{"compound": "hexagonal BiS₂V", "space_group": "No. 194", "method": "DFT-r2SCAN", "E_f [eV per atom]": -0.80}
{"compound": "hexagonal LiNaP₂Zn₂", "space_group": "No. 186", "method": "r²SCAN+rVV10", "E_f [eV per atom]": -0.53}
{"compound": "orthorhombic AgCu₄Sr", "space_group": "No. 65", "method": "DFT-r2SCAN", "E_f [eV per atom]": -0.07}
{"compound": "hexagonal AsAuBa", "space_group": "No. 194", "method": "r²SCAN+rVV10", "E_f [eV per atom]": -1.08}
{"compound": "hexagonal P₂SrW₂", "space_group": "No. 187", "method": "DFT-PBE", "E_f [eV per atom]": -0.49}
{"compound": "tetragonal Cl₂OPd₂", "space_group": "No. 141", "method": "rev-vdW-DF2", "E_f [eV per atom]": -0.55}
{"compound": "2H-GaS", "method": "vdW-DF-cx", "E_f [eV per atom]": -0.67, "expt.": "formation enthalpy -209.2 kJ/mol (298 K)"}
{"compound": "trigonal BrCl₄Ge", "space_group": "No. 147", "method": "optB86b-vdW", "E_f [eV per atom]": -0.84}
{"compound": "hexagonal Al₂B₆Sc", "space_group": "No. 191", "method": "DFT-PBEsol", "E_f [eV per atom]": -0.35}
{"compound": "orthorhombic BeClH", "space_group": "No. 19", "method": "DFT-r2SCAN", "E_f [eV per atom]": -0.85}
{"compound": "Rb2BiF5", "space_group": "P4mm", "method": "DFT-r2SCAN", "E_f [eV per atom]": -2.70}
{"compound": "orthorhombic Cl₂OTi", "space_group": "No. 44", "method": "r²SCAN+D4", "E_f [eV per atom]": -2.35}